Simulation summary

- TlI [Cmcm], sheet, 1 layer: LDA valence band maximum below the vacuum level 5.49 eV [measured: TlI (Cmcm): ionisation energy = 5.6 eV (p-type)]
- monoclinic ZrTi3O8 [#8], neutral Ti vacancy defect (Vac_Ti) (site 3 of 3), calculated in a cell of 36 atoms: PBEsol+U total magnetization of the cell 4 Bohr magnetons, maximum site-projected spin moment 0.665 Bohr magnetons
- ferroelectric LiNbO3(11-20) slab [#161], t_film = 10.4 Å: PBE valence band maximum below the vacuum level 6.65 eV
- orthorhombic SnSiGe2O8 [#47]: PBEsol orientationally averaged effective hole mass (harmonic average) 1.448 m₀, maximum zone-centre vibrational frequency of the computational cell 882.3 cm⁻¹, alloy formation enthalpy from the Pmmm parent compounds SnSi3O8 and SnGe3O8 32.20 meV per atom
- NiO, (001) thin film, ca. 8 Å thick, outermost nickel exchanged for cadmium: WC workfunction 4.01 eV
- cubic BaPtP [#198]: r²SCAN DOS within ~0.4 eV of EF 0.385 states/eV per atom
- diamond cubic Si [Fd-3m], (001) surface, 4.1 Å film, hydrogen-capped: PBE valence band maximum below the vacuum level 5.66 eV
- monoclinic WGeSi [#8], Ge-site Sb (Sb_Ge) (site 3 of 5), 6.67% Sb doping: r²SCAN DOS within ~0.4 eV of EF 0.162 states/eV per atom
- orthorhombic ScTaO4 [#65]: LDA cell volume per atom 11.5 Å3/atom
- Fe3Pt, (111) thin film, ca. 11 Å thick, outermost iron exchanged for ruthenium: PBEsol net spin moment 1.06 μ_B/atom
- monoclinic Ni3In2Bi2(110) slab [#12], t_film = 11.9 Å: PBE E_surf 0.82 J/m^2
- rhombohedral MgHgS2 [#160]: PBE (remark: without LO-TO splitting) ω_max(Γ) 316 cm⁻¹